DFT results

formula & space group & functional & remark & magnetic moment [μ_B/atom] \\
\hline
Be7Nb2MoN10 & Cm, #8 & r²SCAN & - & 0.00 \\
NbMoCl8 & C2, #5 & r2SCAN+rVV10 & - & 0.00 \\
ScNbNi2Sn2 & P-4m2, #115 & r²SCAN & - & 0.00 \\
Sr2BN2H & Cmcm & r2SCANh & - & 0.00 \\
EuMn2GeSi & I4mm, #107 & r²SCAN & - & 1.37 \\
Rb3GdF6 & P21/c & r2SCAN+rVV10 & the magnetic order is undecided & 0.70 \\
YMoBO6 & P21 & r2SCAN+rVV10 & - & 0.00 \\
alpha-NaAlH4 & - & PBE & - & 0.00 \\
VMoBr6 & P4_2/m, #84 & r²SCAN & the magnetic order is undecided & 0.12 \\
CaFeF5 & C2/c, #15 & PBE & - & 0.00 \\
NaAuS & Fddd, #70 & PBE & - & 0.00 \\
CrMn2C2 & Pnma, #62 & PBE & - & 0.00 \\
P2NH3S2 & Cm, #8 & r2SCAN+D4 & - & 0.00 \\
ZnCo2S4 & Pmn21 & r2SCAN+rVV10 & - & 0.00 \\
Li2LaAs2 & P4/nmm, #129 & r2SCAN+rVV10 & - & 0.00 \\
Rb3AuSn4 & Pmmn, #59 & PBE & - & 0.00 \\